Computed values

| Compound | Symmetry | Functional | Remark | E_f [eV atom⁻¹] |
|---|---|---|---|---|
| Sr2In6Sn | P-3m1 | r2SCAN+SOC | - | -0.40 |
| TaVSSe₃ | #156 | rev-vdW-DF2 | - | -0.85 |
| Ge3SSe3Te2 | P3m1 | rev-vdW-DF2 | - | -0.09 |
| Ga₂Al₅P₇ | #160 | r²SCAN | - | -0.68 |
| CsRb₂CdF₅ | #71 | GGA-PBEsol | - | -2.55 |
| Sc4SnPTe2 | P2/m | r2SCAN+D3(BJ)-ATM+SOC | doubtful: it includes the strain energy of another functional's geometry | -1.30 |
| BaLa₂Pt | #166 | HSE | - | -0.61 |
| C₄Br₂F₆Te | #15 | SevenNet-0+D3(BJ) (machine-learned potential) | - | -0.78 |